Calculated properties

orthorhombic TaSbO5 (space group Amm2), neutral Li in an interstitial position, supercell size: 28 atoms, reference: pure elements by MACE-MPA-0+D3(BJ) (machine-learned potential) → formation energy -2.73 eV
tetragonal PdAgCu2 (space group P4/mmm), neutral Cu antisite on the Ag site, supercell size: 32 atoms, reference: pure elements by PET-OMat-S (machine-learned potential) → formation energy -0.09 eV
hexagonal W4MoN5 (space group P-6m2), neutral vacancy on the N sublattice (site 3 of 3), supercell size: 40 atoms, reference: pure elements by PET-OMAD-S (machine-learned potential) → formation energy 0.49 eV
monoclinic SiGe (space group Cm), neutral vacancy on the Si sublattice (site 5 of 5), 30-atom supercell, Si-rich conditions by DFT (PBEsol) (remark: doubtful) → formation energy 2.50 eV
rhombohedral GeSb2Te4 (space group R-3m), neutral Ge antisite on the Sb site, supercell size: 28 atoms, reference: pure elements by DFT (PBE) → formation energy -0.04 eV
Si3P4 (space group I-43d), neutral P-on-Si antisite, 28-atom cell, Si-rich by revTPSS (remark: doubtful: it includes the strain energy of another functional's geometry) → formation energy 0.71 eV
tetragonal Al6GaBP8 (space group I-4m2), neutral Al antisite on the P site (next to 1 B), supercell size: 32 atoms, reference: pure elements by r2SCAN+D4 (remark: doubtful: it includes the strain energy of another functional's geometry) → formation energy 3.35 eV
tetragonal MnCoNi6 (space group P4/mmm), neutral Mn antisite on the Co site, supercell size: 32 atoms, reference: pure elements by DFT (PBE) → formation energy -0.53 eV